Simulation summary

According to r2SCAN, the Ta2WMoC4(11-20) surface [P3m1, no. 156] (7.4-Å-thick slab) has a mean distance to the nearest neighbour of 2.115 Å, a distance between the film's outermost nuclei of 5.859 Å and a shortest distance between two atoms of 2.005 Å.
At the PBEsol level, Sc3SiN [P4/mbm] shows an energy of formation of -1.24 eV per atom.
According to PBEsol, neutral Ir on the Cu site (IrCu) in Ir2NiCu2Al3 [Cmm2, no. 35] (supercell size: 32 atoms) has a density of states within about 0.4 eV of the Fermi level of 0.531 states/eV per atom.
At the rVV10 level, a neutral Se-on-Mo antisite (site 1 of 3) in NbMo3S4Se4 [Pmm2] (24-atom cell) shows a density of states within about 0.4 eV of the Fermi level of 0.504 states/eV per atom.